Computed values

Task: estimate the DFT-LDA result for Ti2CSi (space group Pmmn) (on the lattice of Zr2CSi).
Answer: electronic density of states near the Fermi level (within about 0.2 eV) 0.537 states/eV per atom